Computed values

Compound	Symmetry	Method	Result	measured
NiBe	P2₁3, #198	DFT-r2SCAN	calculated density 6.24 g/cm3; E_compound − E_competing phases 170 meV atom⁻¹; crystal binding energy relative to isolated atoms 4.52 eV atom⁻¹; DOS at the Fermi level 0.31 per eV per atom	NiBe (B2, Pm-3m): density 6.25 g/cm³
TaRh₆B₃	P6₃mc, #186	DFT-r2SCAN	calculated density 11.50 g/cm3; crystal binding energy relative to isolated atoms 6.39 eV atom⁻¹; DOS at the Fermi level 0.549 per eV per atom	-
AgTcO₄	I4̄2m, #121	r2SCAN+rVV10	calculated density 5.14 g/cm3; E_compound − E_competing phases 59 meV atom⁻¹; crystal binding energy relative to isolated atoms 4.72 eV atom⁻¹	-
CaYbH4	P21/m	DFT-r2SCAN	calculated density 5.29 g/cm3; E_compound − E_competing phases 3 meV atom⁻¹; crystal binding energy relative to isolated atoms 2.93 eV atom⁻¹	-
K₃Fe₂Cl₉	C2, #5	r2SCAN+U	calculated density 2.51 g/cm3; E_compound − E_competing phases 18 meV atom⁻¹	-
YbAuZn	P6₃/mmc, #194	DFT-PBE	calculated density 11.21 g/cm3; E_compound − E_competing phases 22 meV atom⁻¹; crystal binding energy relative to isolated atoms 2.59 eV atom⁻¹; DOS at the Fermi level 0.74 per eV per atom	-
Ba2GaAl3Si4	P-4m2	DFT-r2SCAN	calculated density 3.89 g/cm3; E_compound − E_competing phases 48 meV atom⁻¹; crystal binding energy relative to isolated atoms 3.96 eV atom⁻¹; DOS at the Fermi level 0.23 per eV per atom	-
MgZn2-type W₂Ni₃Si	-	DFT-r2SCAN	calculated density 13.17 g/cm3; crystal binding energy relative to isolated atoms 6.06 eV atom⁻¹; DOS at the Fermi level 0.66 per eV per atom	-
SnCN₂	R3̄m, #166	DFT-r2SCAN	calculated density 4.06 g/cm3; E_compound − E_competing phases 259 meV atom⁻¹; crystal binding energy relative to isolated atoms 4.86 eV atom⁻¹	-
K₂CuSbSe₄	C2, #5	r2SCAN+rVV10	calculated density 4.14 g/cm3; E_compound − E_competing phases 91 meV atom⁻¹; crystal binding energy relative to isolated atoms 3.12 eV atom⁻¹	-
CdTeO₃	Pnma, #62	DFT-PBE	calculated density 6.42 g/cm3; E_compound − E_competing phases 19 meV atom⁻¹; crystal binding energy relative to isolated atoms 3.57 eV atom⁻¹	CdTeO3 (cubic): density 5.99 g/cm³
TaSiICl₇	Pm, #6	r2SCAN+rVV10	calculated density 3.43 g/cm3; crystal binding energy relative to isolated atoms 3.78 eV atom⁻¹	-
perovskite RbMnF₃	-	DFT-r2SCAN	calculated density 4.32 g/cm3; E_compound − E_competing phases -27 meV atom⁻¹; crystal binding energy relative to isolated atoms 4.33 eV atom⁻¹	density 4.32 g/cm³ (perovskite)
Rb₂AuAs	Cmcm, #63	DFT-PBE	calculated density 5.32 g/cm3; E_compound − E_competing phases -44 meV atom⁻¹; crystal binding energy relative to isolated atoms 2.38 eV atom⁻¹	-
Ba₂(CN₂)Cl₂	C2/m, #12	r2SCAN+rVV10	calculated density 3.74 g/cm3; E_compound − E_competing phases -11 meV atom⁻¹; crystal binding energy relative to isolated atoms 5.36 eV atom⁻¹	-
V₂SbO₆	P4₂/mnm, #136	DFT-r2SCAN	calculated density 5.60 g/cm3; crystal binding energy relative to isolated atoms 5.48 eV atom⁻¹; DOS at the Fermi level 0.607 per eV per atom	-